Calculated properties

Q: What does DFT (r2SCAN) give for Mo3Co2N (space group P4132)?
A: The E_form is -0.1 eV/atom.

Q: What does r2SCAN+rVV10 give for Ag₃BiSe₃ (silver bismuth selenide) (space group R3c)?
A: The E_form is -0.2 eV/atom.